First-principles data

Within HSE06, the (111) surface of Mg₂RuH₆ (No. 225) (3.8 Å thick) is found to have a surface energy γ of 0.45 J m⁻². Within AM05, the (101) surface of Zr₄PtGa (No. 124) (6.3 Å thick) is found to have a WF of 3.25 eV. Within BEEF-vdW, the (110) surface of Ca₄In₂O (No. 141) (8.6 Å thick) is found to have a WF of 3.08 eV. BaTa₂O₆ (No. 123) was studied in r2SCAN, where its cell length a equals 3.966 angstrom and its lattice constant c equals 8.086 angstrom. Within PBEsol, the (001) surface of IrBiP (No. 14) (11.7 Å thick) is found to have a surface energy γ of 1.24 J m⁻². Within r²SCAN+SOC, Sr₇In₃O₂ (No. 10) is found to have a D(E) averaged from about 0.4 eV below to about 0.4 eV above EF of 0.416 states/eV per atom. Within HSE06, In₃AlAs₄ (No. 115) is found to have a calculated maximum bandgap in the neighbourhood of the Fermi energy of 0.891 eV and a calculated ε(lowest unoccupied) − ε(highest occupied) of 0.891 eV. Within PET-OMat-S (machine-learned potential), a neutral Au antisite on the In site (13-fold site) in Ni₆AuAg₃In₂ (No. 156) (relative to the pure elements, supercell of 36 atoms) is found to have a formation energy E_f of 0.53 eV. A neutral W vacancy in Nb₂WS₅Se (No. 8) (36-site supercell) was studied in HISS, where its D(E) averaged from about 0.4 eV below to about 0.4 eV above EF equals 0.360 states/eV per atom. Within rev-vdW-DF2, Au incorporated on the Mg sublattice in MgZn₃SSe₃ (No. 8) (substitution level 1/4) (remark: doubtful) is found to have a net spin magnetic moment per cell of 0.329 μ_B and a largest atomic spin magnetic moment of 0.077 μ_B. The (100) surface of ScRuPtSn (No. 119) (8.6 Å thick) was studied in optB88-vdW, where its WF equals 4.22 eV. Within r2SCAN, BaSrCoWO₆ (No. 216) (remark: not the ground state) is found to have a largest atomic spin magnetic moment of 2.680 μ_B. Within PBEsol, Zr3Ti3Ge2Si (P-62m) is found to have an elastic stiffness coefficient c33 of 194.5 GPa, an elastic stiffness coefficient c44 of 104.9 GPa, a Poisson's ratio (Voigt–Reuss–Hill average) of 0.251, a longitudinal sound velocity vl (polycrystalline) of 6.407 km s⁻¹, a transverse acoustic velocity vT in polycrystalline form of 3.696 km s⁻¹ and a Debye temperature ΘD from the average sound velocity of 470.7 K. Within HSE06, Nb₆Mo₅Ru (No. 71) is found to have a calculated energy gap of 0.00 eV. The (010) surface of NbVC (C2/m) (9.0 Å film) was studied in HSE06, where its calculated energy gap equals 0.00 eV. Within PET-MAD-S 1.6+D3(BJ) (machine-learned potential), Mo₄S₅Se₂Te (No. 6) is found to have a formation energy of -0.88 eV atom⁻¹.